First-principles data

Formula	Symmetry	Case	Functional	Remark	Softest optical mode frequency at q = 0 (negative if unstable) [cm-1]
CuGaSSe	#9	(001) in-plane biaxial strain of +0.75%	DFT-PBE	-	69.88
YLuO₃	#167	-	DFT-PBE	-	-187.6
LuIn₃	#221	-	DFT-PBE	-	83.48
α-quartz SiO₂	#154	(0001) in-plane biaxial strain of -1%	BKS (force field)	-	174.3
Cs₂BaPbCl₆	#123	-	MACE-MPA-0+D3(BJ) (machine-learned potential)	-	-51.67
RuBiFe2O6	R3	-	PET-OMat-S (machine-learned potential)	not the ground state	99.17
thortveitite (Sc₂Si₂O₇)	-	-	DFT-PBE	-	131.2
zinc-blende BAs	-	(001) in-plane biaxial strain of -1.6%	DFT-PBE	-	695.5